Calculated properties

DFT-PBE gives the (010) surface of MnP-type ZrTe (space group Pnma) (5.7 Å film) a surface formation energy of 0.9 J m-2.
DFT-PBEsol gives a (110)-oriented film of BP (thickness ≈ 10 Å, Sb substituted for the outermost P) a vacuum work function of 4.1 eV.
rev-vdW-DF2 gives a 2D form of ordered PbTe<sub>0.25</sub>Se<sub>0.75</sub> (remark: doubtful: the cell and its end members may not have kept one structure) a ΔE<sub>mix</sub> vs. isostructural 2D PbSe and 2D PbTe of 18.81 meV/atom.
PBEsol+D3 predicts that a neutral magnesium vacancy defect (Vac<sub>Mg</sub>) in bridgmanite (MgSiO<sub>3</sub>) (space group Pnma, orthorhombic) (periodic cell with 40 atoms) has a calculated largest eigenvalue gap in the neighborhood of the Fermi level of 5.895 eV and a calculated occupied-unoccupied gap of 0.000 eV. Experimentally, undoped MgSiO3 (enstatite, Pbca) has a band gap of 8.8 eV (300 K, normal-incidence specular reflectance).
DFT-PBEsol predicts that a neutral nitrogen vacancy defect (Vac<sub>N</sub>) (site 1 of 8) in SnGe<sub>3</sub>Si<sub>2</sub>N<sub>8</sub> (space group Pm, monoclinic) (periodic cell with 28 atoms) has an average outward relaxation of the first-neighbor shell around the defect of -0.108 Å and a displacement d<sub>max</sub> of the most displaced host atom of 0.229 Å.
DFT-PBE gives the tetragonal LaC<sub>2</sub> (1 1 0) surface (space group I4/mmm, tetragonal) (slab thickness = 11.2 Å) a surface formation energy of 0.6 J m-2.
DFT (r2SCAN) gives Sn4Se3S (space group Pm-3m) (remark: doubtful: it includes the strain energy of another functional's geometry) an enthalpy of formation of -0.4 eV/atom.
PET-OMat-S (machine-learned potential) gives IrPd (space group P4/mmm, tetragonal) a modulus of rigidity (Hill average) of 117.0 GPa, a Young's modulus (Voigt–Reuss–Hill average) of 303.6 GPa, a mixing enthalpy (reference states: Pd and Ir, both in space group Fm-3m) of 170.9 meV/atom, a Poisson's ratio from the Hill-averaged bulk and shear moduli of 0.297, a longitudinal sound velocity v<sub>l</sub> (polycrystalline) of 4.916 km s⁻¹ and an isotropic aggregate V<sub>S</sub> of 2.640 km s⁻¹.
DFT (r2SCAN) gives a neutral lithium vacancy defect (Vac<sub>Li</sub>) (site 2 of 2) in Li<sub>3</sub>CrO<sub>4</sub> (space group Pmn2<sub>1</sub>, orthorhombic) (vs. pure elements, 32 atoms/cell) (remark: doubtful: it includes the strain energy of another functional's geometry) a formation energy E<sub>f</sub> of 3.2 eV.
DFT (r2SCAN) gives the SrMn<sub>2</sub>P<sub>2</sub> (11-20) surface (space group P-3m1, trigonal) (slab thickness = 5.7 Å) (remark: doubtful: it includes the strain energy of another functional's geometry) a surface formation energy of 0.9 J m-2.
DFT (LDA) gives a bromine dopant on a tellurium site (Br<sub>Te</sub>) in BiSbSe<sub>2</sub>Te (space group R3m, rhombohedral) (1 out of 7) (remark: doubtful: it includes the strain energy of another functional's geometry) a substitutional energy of -0.3 eV.
PBE0 gives YSc<sub>3</sub>AlN<sub>5</sub> (space group Cm, monoclinic) a calculated largest eigenvalue gap in the neighborhood of the Fermi level of 1.952 eV and a calculated occupied-unoccupied gap of 1.952 eV.
DFT-PBEsol predicts that ordered Sc<sub>0.75</sub>In<sub>0.25</sub>N (space group R-3m, rhombohedral) has an average volume per atom of 12 Å3/atom.
HSE06+D3(BJ) predicts that MgZnSiO4 (space group Imma) has a calculated largest eigenvalue gap in the neighborhood of the Fermi level of 4.736 eV and a calculated occupied-unoccupied gap of 4.736 eV.
DFT (r2SCAN) predicts that a chlorine dopant on an oxygen site (Cl<sub>O</sub>) (next to 1 Ge and 2 Si) in ordered Ge<sub>0.5</sub>Si<sub>0.5</sub>O<sub>2</sub> (space group Cmmm, orthorhombic) (1 out of 16) has a calculated largest eigenvalue gap in the neighborhood of the Fermi level of 2.590 eV and a calculated occupied-unoccupied gap of 0.000 eV.
MS2 gives chalcopyrite CuAlSe<sub>2</sub> (remark: doubtful: it includes the strain energy of another functional's geometry) an enthalpy of formation of -0.6 eV/atom.
DFT (LDA) gives a 2D form of ordered W<sub>0.5</sub>Mo<sub>0.5</sub>Se<sub>2</sub> (space group C2/m, monoclinic) (1 layer thick) an ionisation energy of 5.7 eV.
rVV10 predicts that Ga<sub>2</sub>AlSbAs<sub>2</sub> (space group Cm, monoclinic) (remark: doubtful: it includes the strain energy of another functional's geometry) has a ΔE<sub>mix</sub> vs. Cm Ga<sub>2</sub>AlSb<sub>3</sub> and Cm Ga<sub>2</sub>AlAs<sub>3</sub> of 19.45 meV/atom.
DFT-PBE gives the Ga<sub>3</sub>P<sub>2</sub>As (0 1 0) surface (space group Imm2, orthorhombic) (slab thickness = 17.8 Å) a surface formation energy of 0.7 J m-2.
DFT-PBEsol gives the Li<sub>2</sub>AgGe (1 1 0) surface (space group Fm-3m, cubic) (slab thickness = 6.6 Å) a D(E) averaged from about 0.2 eV below to about 0.2 eV above E<sub>F</sub> of 0.386 states/eV per atom.
MACE-MPA-0+D3(BJ) (machine-learned potential) gives ordered In<sub>0.5</sub>Ga<sub>0.5</sub>P (space group Pmn2<sub>1</sub>, orthorhombic) an enthalpy of formation of -0.3 eV/atom.
DFT-PBEsol predicts that an oxygen dopant on a fluorine site (O<sub>F</sub>) in CaF<sub>2</sub> (space group I4/mmm, tetragonal) (6.25% O doping, -2% biaxial strain in the (001) plane) has a cell spin magnetic moment of 1 μ_B and a maximum site-projected spin moment of 0.666 μ_B.
DFT (LDA) predicts that Ir<sub>2</sub>Al<sub>9</sub> (space group P2<sub>1</sub>/c, monoclinic) (remark: doubtful: it includes the strain energy of another functional's geometry) has an enthalpy of formation of -0.5 eV/atom.
DFT-PBE predicts that the Li<sub>5</sub>Al<sub>4</sub> (11-20) surface (space group P-3m1, trigonal) (slab thickness = 4.5 Å) has a nearest-neighbor distance averaged over all atoms of 2.665 Å, a film thickness t from the outermost nuclear positions of 3.372 Å and a shortest nearest-neighbor distance of 2.619 Å.
SevenNet-0 (machine-learned potential) gives Al substituting for Sn in SnSi2Ge3 (space group P3m1) (1 in 4) a substitutional energy of -0.4 eV.
DFT-PBEsol gives orthorhombic PdS2 (space group Pbca) a D(E) averaged from about 0.4 eV below to about 0.4 eV above E<sub>F</sub> of 0.120 states/eV per atom.
DFT (r2SCAN) predicts that a silicon dopant on a boron site (Si<sub>B</sub>) in a sheet of BN (25% Si doping) (remark: doubtful) has an ionisation energy of 4.8 eV.
MEAM (force field) gives MnFe<sub>2</sub> (space group P-3m1, trigonal) (remark: without LO-TO splitting) a top zone-centre optical mode of 256 cm⁻¹.
hybrid DFT (HSE06) gives the GaAlNP (11-20) surface (space group P3m1, trigonal) (slab thickness = 5.2 Å) an ionisation energy of 5.9 eV.
hybrid DFT (HSE06) gives the cubic SnTe (1 1 0) surface (slab thickness = 6.8 Å) a vacuum work function of 4.5 eV. In experiments on SnTe (cubic, Fm-3m), the work function is 5.4 eV (298 K).
PET-OMAD-S (machine-learned potential) predicts that a substitutional zinc atom (Zn<sub>Ag</sub>) in Ag (1 out of 27) has a substitutional energy of -0.1 eV.
DFT (r2SCAN) predicts that Fe substituting for Pd in LiPd2Sn (space group Fm-3m) (1 in 16) has a substitutional energy of 1.7 eV.